formula, case, method, bilayer binding energy [J m-2]
BiSbSe₃, "two-dimensional (2D) nanosheet, two layers, parallel, Se over a deeper Se", PET-OMat-S+D3(BJ) (machine-learned potential), 0.363
ordered In₀.₅Ga₀.₅O, "two-dimensional (2D) nanosheet, two layers, turned 180°, O over O", PBE+D3(BJ), 0.217
molybdenum disulfide (MoS₂), "two-dimensional (2D) nanosheet, two layers, turned 180°, S over Mo", PET-MAD-S 1.6+D3(BJ) (machine-learned potential), 0.441
GaSe, "sheet, two layers, turned 180°, Se over Ga", PBEsol+D3(BJ), 0.508